Calculated properties

Compound  Symmetry  Case  Theory  Defect formation energy [eV]
LiMg2Pt  No. 166  neutral magnesium on the platinum site (Mg_Pt), +2% biaxial (111) strain, 32-atom supercell, elemental reference states  WC  2.57